Calculated properties

Formula; Space group; Case; Theory; Remark; Result
Ni₂AuSn₄; R3̄m, rhombohedral; substitutional Zn on the Ni site (ZnNi), 1 in every 8 substituted; HSE06; -; DOS within ~0.4 eV of EF 0.316 states/eV per atom
Sr₅CaSe₆; P6̄2m, hexagonal; -; r2SCAN; -; "directional harmonic mean hole mass ⟨1/mh*⟩⁻¹ 0.404 m_0; enthalpy of mixing ΔH_mix from the P63/mmc end members CaSe and SrSe 6.662 meV atom⁻¹"
(112̄0)-oriented HfZr₂S₆ surface; P3̄m1, trigonal; 9.4 Å thick film; PBEsol; -; E_surf 0.15 J m-2
Al8N4As3P; Cm; -; HSE06; doubtful: it includes the strain energy of another functional's geometry; enthalpy of mixing ΔH_mix from the Pmn21 end members Al₂NP and Al₂NAs 2.471 meV atom⁻¹
ScZrGa₄; F4̄3m, cubic; substitutional Ti on the Zr site (TiZr), 1 in every 4 substituted; LDA; -; DOS within ~0.4 eV of EF 0.440 states/eV per atom
(010)-oriented Sc₂SbBi surface; Pbcm, orthorhombic; 10.8 Å thick film; N12; -; DOS within ~0.2 eV of EF 0.259 states/eV per atom
(100)-oriented CdC₄N₂H₄Cl₂ surface; C2/m, monoclinic; 17.3 Å thick film; LDA; -; ionization energy 6.57 eV
Ba₃As; R3̄m, rhombohedral; -; r2SCAN; -; heat of formation -0.77 eV/atom
Hf₂Se₃; R3̄, rhombohedral; -; TM; -; DOS within ~0.4 eV of EF 0.423 states/eV per atom
CsHgBrI₂; P2₁/m, monoclinic; -; PBEsol; doubtful; directional harmonic mean hole mass ⟨1/mh*⟩⁻¹ 1.384 m_0
Hf2ZrTaS8; C2/m; neutral S vacancy (next to 2 Hf and 1 Zr), 36-atom cell; HSE06+D3(BJ); -; DOS within ~0.4 eV of EF 0.306 states/eV per atom
TaNiSi; Pnma, orthorhombic; neutral Si-on-Ni antisite defect (SiNi), 24-atom supercell, referenced to the pure elements; PET-OMat-S (machine-learned potential); -; defect formation energy 1.27 eV